Computed values

Ne–Ba pair (neutral atoms, isolated), lowest-lying state found, classical elastic scattering, repulsive part of the interaction, Ba initially at rest, vs. Ne lab kinetic energy by scalar-relativistic r2SCAN (remark: not checked against measurements; the basis may hold a barely bound electron too tightly) -> S_n at 3441 eV 383 eV Å²
clean Mo(110), reaction Hf(NMe2)4 → C8H23HfN4* + H* (by C-H scission; Hf(NMe2)4 = tetrakis(dimethylamido)hafnium) at a full inhibitor layer of aniline (bound by aniline → C6H6N* + ½ H2; 2.6 per nm²), less one molecule per cell,, 1.54 nm² periodic slab, gas held at 10 Pa by transition-state theory on optB88-vdW//r2SCAN+rVV10 (remark: not checked against measurements; assumes that the H is carried off; with estimated vibrations) -> log10 of the net turnover frequency in s⁻¹ at 150 °C, neglecting competing reactions 1.8, log10 of the net turnover frequency in s⁻¹ at 250 °C, neglecting competing reactions 0.2, log10 of the net turnover frequency in s⁻¹ at 350 °C, neglecting competing reactions -0.8
SiH2Cl* → SiHCl* + H* on Ru(0001) by harmonic transition-state theory on r2SCAN+rVV10//rev-vdW-DF2 (remark: the same calculation in rev-vdW-DF2 missed its lab check on barriers) -> log10 of the forward rate constant in s⁻¹ at 200 °C 10.1, log10 of the forward rate constant in s⁻¹ at 300 °C 10.6, log10 of the forward rate constant in s⁻¹ at 400 °C 11.0, log10 of the backward rate constant in site⁻¹ s⁻¹ at 300 °C and unit coverages 9.0
B2 HfRu in Pm-3m, r2SCAN-relaxed structure by HSE06 + Boltzmann transport with a constant mean free path (remark: the same calculation in r2SCAN missed its lab check) -> low-field Hall coefficient R_0 at T = 295 K 5.11 ×10⁻¹⁰ m³/C
amorphous InGaZnO4 with a low mass density of 5.53 g cm⁻³, In atom (with a share of the trapped electrons; neighbours O at 2.07, 2.15, 2.25 and 2.50 Å; nearest metal In at 2.86 Å; 2.55 Å from the defect) at interstitial H (charge -1; as a hydroxyl; nearest metals Zn at 2.5 Å, Zn at 2.5 Å, In at 2.6 Å, Ga at 2.7 Å and Ga at 2.9 Å) by r2SCAN (remark: not checked against measurements; a learned potential made the glass; metals trap two of the electrons, and in HSE06 such forms are almost never as stable as charge +1; without the cell's charged background, about 0.2 eV higher per unit of positive charge; with the core hole its sign may differ) -> initial-state In 1s core-level binding energy shift relative to the In average in the defect-free film 0.52 eV, ΔE_B(In 1s, initial state) with respect to the same site in the defect-free cell 0.48 eV
dissociative ionization of gaseous SiClBr into SiCl + Br⁺ + 2 e⁻ by electron impact by PBE0-D3(BJ)//ωB97X-D3(BJ) (remark: not checked against measurements) -> 0 K thermochemical limit for the reaction 15.49 eV
dissociation of RhH2Cl into RhH2 and Cl in the gas phase by ωB97M-V//ωB97X-D3(BJ) (remark: not checked against measurements; a species has a lower, rearranged form) -> 0 K bond dissociation energy 3.09 eV
one additional F atom incorporated in an amorphous Ta36Si14N50 matrix, in one cell, at the highest saddle of the easiest endless path, with nearby atoms Ta 2.05, Si 2.09, Ta 2.09, N 2.27, N 2.31, Ta 2.55 Å away by r2SCAN (remark: a learned potential made the glass) -> Bader atomic charge q(F) -0.85 e, partial atomic volume Ω_F (rough estimate) 7.5 Å³, Δr_max over all host atoms (found for Ta) 0.24 angstrom